Computed values

HfSeTe (space group P3m1, no. 156) was studied in MS2 (remark: doubtful: it includes the strain energy of another functional's geometry), where its formation energy from the elements equals -1.10 eV/atom.